First-principles data

Crystal & System & Functional & Remark & Result \\
\hline
arsenic vacancy (V_As) close to the interface of indium-terminated InAs(001) with HfO2 & 5.0 Å from interface 1 toward the InAs bulk, top cation-terminated (001) InAs/HfO2 boundary, bonds to 4 In & HISS & one site in one model; one charge is only metastable; the defect moves or rebonds away from this site; not converged with the cell's size; the same calculation in HSE06 missed its lab check & defect transition level (-1/-3) above EV of InAs 1.23 eV; defect transition level (-2/-3) above EV of InAs 1.12 eV \\
arsenic vacancy (V_As) close to the interface of indium-terminated InAs(001) with Al2O3 & 2.0 Å from interface 1 toward the InAs bulk, top cation-terminated (001) InAs/Al2O3 boundary, bonds to 4 In & HISS & one site in one model; one charge is only metastable; includes a wider rearrangement of the stack; not converged with the cell's size; the same calculation in HSE06 missed its lab check & defect transition level (-2/-3) above EV of InAs 1.35 eV \\